dissociation of adsorbed O3 into O2* and O* on Ir(111) bearing 1.9 hexafluoroacetylacetonate per nm², 1.61 nm² cell, hfac: hexafluoroacetylacetonate by harmonic transition-state theory on rev-vdW-DF2 (remark: this method missed its lab check on clean surfaces' barriers; no saddle, as the path falls straight to the products) -> log10 of the backward rate constant in site⁻¹ s⁻¹ at 300 °C and unit coverages -4.4, log10 of the probability of reaction per impinging gas molecule at 300 °C, provided the layer does not block it 0.0